Simulation summary

Task: estimate the rev-vdW-DF2 result for adsorbed HCOO on the ruthenium (0001) surface already bearing 1.9 methylcyclopentadienyl groups per square nanometer (A = 1.59 nm²) (remark: this method missed its lab check on clean surfaces; the clean surface's cell may differ in width).
Answer: adsorption energy difference from the bare surface (positive if weaker) -0.24 eV